Simulation summary

Q: What does PBEsol give for a freestanding sheet of TiSSe (remark: doubtful)?
A: The EA is 5.8 eV.

Q: What does PET-OMat-S (machine-learned potential) give for YSc4N5 (I4/mmm) (remark: without LO-TO splitting)?
A: The highest phonon wavenumber at q = 0 (without LO–TO splitting) is 622 cm^-1.

Task: estimate the MS2 result for a freestanding sheet of TaS2.
Answer: WF 5.2 eV

Q: What does GFN1-xTB (tight binding) give for Mo3ReS8 (Imm2) (+1% biaxial strain in the (001) plane) (remark: doubtful: it relaxed to a cell whose proportions differ from the given one's by over 8%)?
A: The volume per atom is 18 A^3/atom.

Q: What does LDA give for rhombohedral ZnZrI6 (R3, no. 146) (+4.5% shear strain between [11-20] and [1-100]) (remark: doubtful)?
A: The electron effective mass is 0.55 mₑ.

Q: What does PBE give for monoclinic Ti5Cr2N7 (C2/m, no. 12) (C2/m order with 33% unlike pairs)?
A: The density of electronic states g(E) within roughly 0.4 eV on either side of the Fermi level is 0.418 states/eV per atom, the spin polarization near the Fermi level is -2.40 % and the maximum atom-resolved spin moment is 2.472 μB.

Task: estimate the PET-MAD-S 1.6 (machine-learned potential) result for trigonal PbSiGe2 (P3m1, no. 156) (remark: without LO-TO splitting).
Answer: highest phonon wavenumber at q = 0 (without LO–TO splitting) 362 cm^-1

Q: What does PBEsol give for tetragonal LiCaMg2 (P4/mmm, no. 123) (+3.6% biaxial strain in the (001) plane, other dimensions held)?
A: The density of electronic states g(E) within roughly 0.2 eV on either side of the Fermi level is 0.581 states/eV per atom and the mean in-plane normal stress in the tension-positive convention is 1.814 GPa.

Task: estimate the PBE result for orthorhombic Cu2FeSnS4 (Fmm2, no. 42) (+3% biaxial strain in the (001) plane).
Answer: calculated bandgap 0.0 eV
In experiments on unstrained Cu2FeSnS4 (I-42m), the band gap is 1.3 eV.

Task: estimate the r2SCAN+SOC result for orthorhombic W3Ta3PtAg (Pmmm, no. 47).
Answer: density of electronic states g(E) within roughly 0.2 eV on either side of the Fermi level 0.745 states/eV per atom

Task: estimate the PBE result for tetragonal Ir2NiSi6 (I4/mmm, no. 139).
Answer: calculated bandgap 0.0 eV

Q: What does LDA give for rhombohedral TiCrC2 (R-3m, no. 166) (+1.6% biaxial strain in the (11-20) plane)?
A: The density of electronic states g(E) within roughly 0.2 eV on either side of the Fermi level is 0.490 states/eV per atom and the Fermi-surface average of vF is 2.780 10⁵ m/s.

Q: What does MACE-MPA-0 (machine-learned potential) give for Hg3STe2 (I-4m2)?
A: The C44 is 20.59 GPa, the Poisson's ratio νH in the Hill approximation is 0.331, the longitudinal sound speed in the polycrystalline material is 2.812 km/s, the aggregate shear-wave velocity VS is 1.414 km/s and the Debye temperature (elastic) is 146.3 K.

Task: estimate the LDA result for orthorhombic B4P2AsSb (Pmm2, no. 25) (+1% uniaxial strain along [001]).
Answer: volume per atom 13 A^3/atom

Task: estimate the PBE result for cubic SnSi3Ge4 (P-43m, no. 215) (-1% biaxial strain in the (001) plane).
Answer: energy difference ΔE with respect to the unstrained lattice 1.894 meV atom⁻¹ and mean in-plane normal stress in the tension-positive convention -1.285 GPa

Q: What does MACE-MPA-0+D3(BJ) (machine-learned potential) give for ScAlO3 (P63/mmc)?
A: The C44 is 143.0 GPa, the Poisson's ratio νH in the Hill approximation is 0.276, the longitudinal sound speed in the polycrystalline material is 9.411 km/s, the aggregate shear-wave velocity VS is 5.235 km/s and the Debye temperature (elastic) is 795.3 K.
When ScAlO3 (Pnma) is measured, the longitudinal speed of sound is 9.25 km/s (polycrystal, bulk density 4.15 g/cm3). When ScAlO3 (perovskite, Pnma) is measured, the transverse speed of sound is 5.72 km/s (isotropic aggregate).